PbSnTeSe [Pmm2], uniaxially strained by -1.5% along [100], zero transverse strain | DFT-HSE06 | calculated smallest direct gap: 0.221 eV | energy relative to the unstrained cell: 1.644 meV/atom | uniaxial stress, positive in tension: -1.125 GPa
Ga2ScB3N6 [P-62m], same cell size and shape as Ga2AlB3N6 | HSE06+D3 | calculated smallest direct gap: 2.341 eV
Cu2MoSe4 [I-42m], +2.4% shear strain between [100] and [001] | DFT-HSE06 | calculated smallest direct gap: 1.805 eV | median energy of the optical transitions: 4.180 eV
Cd6S5Te [R3], uniaxially strained by +1% along [1-100], zero transverse strain | GW (G0W0@r2SCAN) | calculated smallest direct gap: 1.854 eV
Ag2Te3 [Fdd2], [001]–[100] shear strain: +5.4% | DFT-HSE06 | calculated smallest direct gap: 0.895 eV
ScBi3Sb2Te9 [P3m1], ε_[11-20] = +1%, uniaxial | r2SCAN+D3(BJ) | calculated smallest direct gap: 0.495 eV
Rb2Pb3Te5 [C2/m], same cell size and shape as Rb2Ge3Te5 | HISS | calculated smallest direct gap: 0.599 eV
BClBrI [P21/m], biaxial ε∥ = -0.5%, (010) plane | DFT (LDA) | calculated smallest direct gap: 3.403 eV
CdIn2SiO6 [R3], ε_[0001] = +4.5%, uniaxial | DFT (LDA) | calculated smallest direct gap: 1.133 eV
In2AlGaSe6 [P1] | PBEsol0 | calculated smallest direct gap: 2.553 eV
PbRuO3 [P21/m], at 6 GPa | mTASK | calculated smallest direct gap: 0.736 eV
HfZrTiSiSe8 [I-4] | DFT-HSE06 (remark: doubtful) | calculated smallest direct gap: 0.747 eV
Rb2PdH6 [Fm-3m], biaxial ε∥ = -0.5%, (001) plane | GW (G0W0@r2SCAN) | calculated smallest direct gap: 6.164 eV
CSe2 [Pa-3] | DFT-HSE06 | calculated smallest direct gap: 3.294 eV | hole mass (harmonic mean over directions): 1.128 m_e
fcc Rn | HSE03 | calculated smallest direct gap: 5.836 eV | hole mass (harmonic mean over directions): 1.577 m_e
B2Cl3I3 [P-6], external pressure of 1.5 GPa | r2SCAN+D3(BJ) | calculated smallest direct gap: 2.908 eV